Q: What does r2SCAN+rVV10 give for Pb3Ta2O8 (R-3m)?
A: The mh* (harmonic average over directions) is 0.974 m0.

Q: What does MS0 give for CuBO2 (I-42d)?
A: The mean atomic volume is 8.0 Å³ per atom.